Calculated properties

cleavage of adsorbed Si2H6 into 2 surface-bound SiH3 fragments on the (0001) surface of ruthenium already carrying 1.9 acetylacetonate groups per square nanometer, 1.59 nm² cell, acac: acetylacetonate
functional: harmonic transition-state theory on r²SCAN+rVV10//rev-vdW-DF2
remark: the same calculation in rev-vdW-DF2 missed its lab check on clean surfaces' barriers; a bond is so stretched that an adsorbate may be little more than its pieces; the barrier may be too high, as the path starts above the reactants' lowest state; an earlier saddle may be higher
log10 of the reverse rate constant in s⁻¹ at 300 °C, per site at unit coverages: 0.9

Rh(Me-amd)(CO)2* → Rh(CH3NC(CH3)NCH2)(CO)2* + H* on Rh(111) with 23.5 B nm⁻² preadsorbed, 1.57 nm² cell, Me-amd: N,N'-dimethylacetamidinate
functional: harmonic transition-state theory on r²SCAN+rVV10//rev-vdW-DF2
remark: the same calculation in rev-vdW-DF2 missed its lab check on clean surfaces' barriers; the surface itself rearranges; the layer rearranges into a lower form than its reference; an adsorbed state may be short-lived; the layer has a lower arrangement that the search missed; the search may have missed a lower arrangement of the layer; the slab's lower magnetic state isn't used
log10 of the reverse rate constant in s⁻¹ at 300 °C, per site at unit coverages: -4.1

the reaction AlH(CH3)2Cl* → Al(CH3)2Cl* + H* on Al-terminated NiAl(100)
functional: harmonic transition-state theory on RPBE//rev-vdW-DF2
log10 of the reverse rate constant in s⁻¹ at 300 °C, per site at unit coverages: 5.7

HCl* decomposition into Cl* + H* on nickel/silicon-terminated NiSi(111) with 6.9 Cl per nm² already adsorbed, cell cross-section 1.16 nm^2
functional: harmonic transition-state theory on optB88-vdW//rev-vdW-DF2
remark: the same calculation in rev-vdW-DF2 missed its lab check on clean surfaces' barriers; the layer rearranges into a higher form than its reference, and a lower one may exist
log10 of the reverse rate constant in s⁻¹ at 300 °C, per site at unit coverages: 4.5